First-principles data

| crystal | symmetry | case | functional | remark | result | expt. |
|---|---|---|---|---|---|---|
| rhombohedral chromium sesquisulfide | - | - | PBEsol | - | max. atomic spin moment ms 2.517 μB | ordered moment 1.82 μB (β, for Cr, 4.2 K, Cr III site) |
| orthorhombic ordered Ge0.25Si0.75O2 | Fmm2 | at a pressure of 3 GPa | r2SCAN | - | a-axis lattice constant 5.299 Å; unit-cell parameter b 12.61 Å; lattice constant c 12.86 Å; mass per unit volume 2.202 g/cm³; nearest-neighbor distance averaged over all atoms 1.603 Å; shortest center-to-vertex distance in the Si coordination polyhedron 1.584 Å | - |
| PtPdNi2 | R3m | - | EAM (force field) | - | frequency of the lowest Γ-point optical mode (negative values denote imaginary frequencies) 65.35 1/cm | - |
| monoclinic CoPtNi2 | P2/m | - | EAM (force field) | without LO-TO splitting | highest Γ-point phonon frequency 289 1/cm | - |
| tetragonal Sr5OSe4 | I4/mmm | - | PBEsol | - | electron band mass 0.44 mₑ | - |
| hexagonal Mo3NbS8 | P-6m2 | - | rev-vdW-DF2 | - | density of states within about 0.4 eV of the Fermi energy 0.204 states/eV per atom | - |
| cubic ordered GaSb0.75P0.25 | P-43m | - | PBEsol | - | volume 26.3 Å³ per atom | - |
| trigonal Sc3YIn2Ga3N9 | P31m | - | PBEsol | - | volume 11.2 Å³ per atom | - |
| monoclinic PtNi3Ge2Si2 | Pm | -1.5% equibiaxial strain in (001) | PBE | - | volume 13.6 Å³ per atom | - |
| monoclinic selenium (Se) | C2/m | at a pressure of 1 GPa | PBE+D3 | - | average vF 6.241 10⁵ m/s | - |
| TiSSe | - | free-standing 2D crystal | PBE | - | E_vac − EF 5.44 eV | - |
| spinel zinc indate | - | - | vdW-DF-C09 | - | computed Eg 1.20 eV | - |